DFT results

Q: What does BEEF-vdW give for Sr4Pd6Zn2Al7Ga in I-42m (remark: doubtful: it includes the strain energy of another functional's geometry)?
A: The energy relative to the composition-weighted average of Sr2Pd3ZnGa4 and Sr2Pd3ZnAl4 in their P-4m2 forms is 5.422 meV per atom.